With r2SCAN+rVV10, we obtain for adsorbed HfCl4 on Si(111):H with every surface Si site bearing one H (coverage 0.87 per nm², intact) a surface distortion energy of 0.01 eV, an E_def(adsorbate) of 0.05 eV, an interaction energy of the deformed adsorbate and surface of -0.41 eV, a nonlocal vdW term of the adsorption energy of -0.29 eV, a change in zero-point energy upon adsorption of 0.01 eV and a highest normal-mode wavenumber of the adsorbate in the harmonic approximation of 393 cm-1.

With DD-r2SCAN, we obtain for Mg on Zr's site next to a vacancy of O in monoclinic ZrO2 (P21/c) (in its lowest form at each charge) (remark: not checked against measurements) a defect relaxation volume in charge state -2 at EF = E_VBM of 0.8 Å³, a relaxation volume (charge state -2, electron reservoir at the CBM) of 0.2 Å³, a gradient of formation energy against tensile biaxial strain, (001) plane, charge -2, p-type limit (EF at VBM) of -73 meV/% and a ∂E_form/∂ε for [100] uniaxial loading with free lateral relaxation, tensile strain positive, charge -2, Fermi energy at the VBM of -86 meV/%.

Calculations on BF3 adsorbed on TiN(111) terminated by a complete O layer on the sites of the next N layer (coverage 1.08 per nm², intact) with vdW-DF2 (remark: not checked against measurements; an idealized termination) yield an adsorbate binding energy Eb (more negative = stronger binding) of -0.28 eV.

Calculations on one NH3 molecule in p-OSG (SiCOH) with 2 CH3 per 3 Si (cell composition Si27C18O45H54) with rev-vdW-DF2 on r2SCAN+rVV10 geometries (remark: not checked against measurements; the glass is a bond-switching model; in some cells what the saddle joins is unconfirmed, or one of the path's saddles is unconfirmed, so the barrier may be too low, or a lower path may be missing, or the top is approximate, as no saddle converged) yield a median permeation barrier over 5 cells (highest point on the lowest-barrier path through the glass, relative to the free gas) of -0.21 eV and an activation energy for diffusion, from the most stable site to the top of the easiest path through the glass (median of 5 cells) of 0.21 eV.